Calculated properties

compound & system & theory & remark & result \\
\hline
bare AlN(10-10) & surface Al atom (bonded to 4 N, and to Al of the adsorbate; 1.1 Å below the adsorbate-free surface's top heavy atom) beside reacted AlCl3 (split into AlCl2 (on Al and N) and Cl (on Al)), coverage 1.08 per nm² & HSE06 ΔSCF on r²SCAN+rVV10 geometries & its lab check passed, but had no case like this; its calibration, in a metal, may not carry over; other products may be lower & core-level Al 2p3/2 binding energy (from the vacuum level of the adsorbate-free surface, calibrated to one measured line) 77.70 eV \\
bare α-Al2O3(0001) & surface Al atom (bonded to 3 O and H; 0.3 Å above the adsorbate-free surface's top heavy atom; one of 2 alike) beside reacted SiH4 (split into SiH3 (on Al and O) and H (on Al)), coverage 0.73 per nm² & r²SCAN ΔSCF on r²SCAN+rVV10 geometries & its lab check passed, but had no case like this; its calibration, in a metal, may not carry over; other products may be lower & core-level Al 2p3/2 binding energy (from the vacuum level of the adsorbate-free surface, calibrated to one measured line) 78.66 eV \\
clean Al(111) surface & surface Al atom (bonded to 9 Al, and to Mo of the adsorbate; 0.1 Å below the adsorbate-free surface's top heavy atom) beside the adsorbed product of the step MoO2Cl2 → MoO2Cl* + Cl*, areal coverage of 0.91 per square nanometer & PBEsol ΔSCF on r²SCAN+rVV10 geometries & its lab check passed, but had no case like this; not fully relaxed in its magnetic state; the product may have lower forms & core-level Al 2p3/2 binding energy (from the Fermi level, calibrated to one measured line) 72.39 eV; core-level Al 2p3/2 binding-energy shift (relative to the substrate's own line) -0.25 eV \\
NiAl(110) (clean surface) & surface Al atom (bonded to 6 Ni and 4 Al, and to C of the adsorbate; level with the adsorbate-free surface's top heavy atom; one of 2 alike) beside reacted CF2 (split into CF (on Al and Ni) and F (on Al)), areal coverage of 1.08 per square nanometer & PBEsol ΔSCF on r²SCAN+rVV10 geometries & its lab check passed, but had no case like this; its calibration, in a metal, may not carry over; other products may be lower & core-level Al 2p3/2 binding energy (from the Fermi level, calibrated to one measured line) 72.54 eV \\